DFT results

RuCuAl4 (space group I422) was studied in PET-OMat-S (machine-learned potential) (remark: doubtful: the cell is unstable against strain in DFT), where its bulk modulus equals 76 GPa.
A nanosheet of ordered GeSe$_{0.75}$S$_{0.25}$ was studied in DFT (PBEsol), where its mean distance to the nearest neighbour equals 2.465 Å, its height between the outermost atoms equals 2.641 Å, its lattice constant a equals 7.807 Å, its lattice constant b equals 8.098 Å, its mean distance from Se to its 3 nearest neighbours equals 2.614 Å and its mean distance from S to its 3 nearest neighbours equals 2.466 Å.
Within PBE+D3, a substitutional mercury impurity at the aluminum site (HgAl) (site 1 of 3) in LuAl$_3$O$_6$ (lutetium aluminum oxide) (space group R3) (1 in every 12 substituted) (remark: doubtful: it includes the strain energy of another functional's geometry) is found to have a substitution energy of 8.50 eV.
Within DFT (PBEsol), the (100) face of BiTaTe$_4$ (bismuth tantalum telluride) (space group Pmn2$_1$) (3.9-Å-thick slab) is found to have an ionization potential of 5.52 eV.